InGaZnO4 in the amorphous phase, Ga atom (bonded to 5 O; 3.72 Å from the defect) at an O vacancy holding one H (charge +1; as H on metal; the missing O was bonded to 2 Ga and 1 Zn; nearest metals Ga at 1.8 Å, Zn at 2.0 Å, Ga at 2.8 Å, In at 2.9 Å and In at 3.4 Å) | HSE06 on r2SCAN geometries (remark: such values missed their lab check; a learned potential made the glass; includes a lasting rearrangement of the glass) | quadrupole coupling C_Q of ⁷¹Ga: -13.7 MHz
Si(001)-(2×1):H surface, apart from the reacting sites, reaction B2H6(g) → BH3* + BH3(g) (dissociative adsorption; one BH3 stays on the C atom) at the two atoms of one dimer (bare Si and bare C), surface supercell of 2.36 nm² | r2SCAN+rVV10 (remark: not checked against measurements; other bonds change too) | reaction energy (from the separated reactants to the separated products): -0.49 eV
reaction Ti(N(CH3)2)* + H* → Ti* + HN(CH3)2* on Si-terminated C49-TiSi2(021) (axes a < c < b) | harmonic transition-state theory on optB88-vdW//rev-vdW-DF2 (remark: the same calculation in rev-vdW-DF2 missed its lab check on barriers) | log10 of the forward rate constant in s⁻¹ (200 °C, per site at unit coverages): -9.7 | log10 of the forward rate constant in s⁻¹ (300 °C, per site at unit coverages): -6.0 | log10 of the forward rate constant in s⁻¹ (400 °C, per site at unit coverages): -3.3 | log10 of the backward rate constant in s⁻¹ (300 °C, per site at unit coverages): 3.6
gas-phase silyl group transfer between CuCl and Si2H6 producing Cu(SiH3) and SiH3Cl | ωB97X-D3(BJ) | Cu-Cl distance (reacting bond in the first reactant): 2.08 Å | Cu-Cl Mayer bond order (reacting bond in the first reactant): 0.94 | Hirshfeld charge on the Cu in the first reactant: 0.42 e | Si-Si distance (reacting bond in the second reactant): 2.33 Å | Si-Si Mayer bond order (reacting bond in the second reactant): 0.95 | Hirshfeld charge on the Si at the reaction site in the second reactant: 0.2 e